First-principles data

gaseous Cu(C11H19O2)(C8H18Si2) (C11H19O2 has SMILES CC(C)CC(=O)C=C([O-])C(C)(C)C, C8H18Si2 has SMILES C[Si](C)(C)C#C[Si](C)(C)C), from the crystal with space group P21/c, 4 formula units per primitive cell by rev-vdW-DF2 => harmonic wavenumber of the lowest-frequency vibrational mode 11 1/cm